Calculated properties

formula & symmetry & system & theory & result & experiment \\
\hline
In$_{6}$TaVO$_{8}$ & Pmm2 & under biaxial strain of -0.8% in the (001) plane & PBEsol & calculated smallest direct gap 1.297 eV & - \\
Mg$_{2}$NbN$_{3}$ & C2/c & - & HSE06 & calculated smallest direct gap 3.092 eV & - \\
Pb2ZnS3 & I4/mmm & - & HSE06 & calculated smallest direct gap 1.865 eV; hole mass (harmonic mean over directions) 0.493 m_e & - \\
CsKCd$_{2}$As$_{2}$ & P3m1 & - & MVS & calculated smallest direct gap 0.606 eV & - \\
Mg4Cd4Te3SSe4 & P1 & - & TASK & calculated smallest direct gap 1.117 eV & - \\
Sr$_{3}$Ga$_{3}$Ge$_{2}$TaO$_{14}$ & P321 & - & DD-RSH-CAM & calculated smallest direct gap 7.457 eV & - \\
C8H7BrO2 & P-1 & +1% biaxial strain in the (001) plane & rVV10 & calculated smallest direct gap 2.300 eV & - \\
Pb$_{5}$Ge$_{3}$O$_{8}$ & I4mm & - & HSE06 & calculated smallest direct gap 1.740 eV; median energy of the optical transitions 5.650 eV & - \\
SiIBr$_{2}$ & C2/m & - & HSE06+D3 & calculated smallest direct gap 4.654 eV; hole mass (harmonic mean over directions) 1.757 m_e & - \\
InGa$_{5}$B$_{2}$P$_{8}$ & R3m & +1.6% strain along the [0001] axis, no transverse cell relaxation & HSE06 & calculated smallest direct gap 0.823 eV & - \\
wurtzite ZnSe & P63mc & started as wurtzite & r2SCAN & calculated smallest direct gap 1.918 eV & band gap 2.8 eV (wurtzite, 0 K, direct) \\
RhSrNaF6 & P312 & biaxial ε_∥ = +1.6%, (0001) plane & DD-RSH-CAM & calculated smallest direct gap 9.390 eV & - \\
Pd2AgS4 & P2/m & - & r2SCANh & calculated smallest direct gap 1.016 eV & - \\
K$_{2}$In$_{2}$S$_{3}$Te & C2 & - & MGGAC & calculated smallest direct gap 2.995 eV & - \\
C$_{16}$H$_{8}$F$_{6}$O$_{6}$S$_{2}$ & P$\bar{1}$ & - & DD-r2SCANH & calculated smallest direct gap 4.211 eV & - \\
BaAl2ZrO6 & P21/c & -1.2% biaxial strain in the (001) plane & HSE06@PBE & calculated smallest direct gap 5.766 eV & - \\